At the optB88-vdW//rev-vdW-DF2 level, the reaction ScCp2Cl* + Al(CH3)3* → ScCp2* + Al(CH3)3Cl* on Al/Sc-terminated Al3Sc(111) (remark: the same calculation in rev-vdW-DF2 missed its lab check; a lower path, on which other bonds change too, may exist; only an estimate, as no saddle converged) shows an activation energy relative to the separately adsorbed reactants of 0.56 eV.